First-principles data

second transition state for Cd–Te bond cleavage in Cd(OH)(H2O)2-TeH (CdTe cluster model) by HBr in aqueous solution, 3 further explicit waters, etchant at 1 mol/L, its parts already together, a path on which the metal first binds the new group; at this point: Cd-O forms and Cd-Te breaks by ωB97M-V/SMD//B3LYP-D4 -> bond order (Wiberg) of the Cd–Te linkage to the departing fragment 0.05, intrinsic atomic orbital (IAO) charge on the Cd center 1.50 e, leaving Te atom charge (IAO) -0.76 e, Wiberg index of the developing Cd···O bond 0.09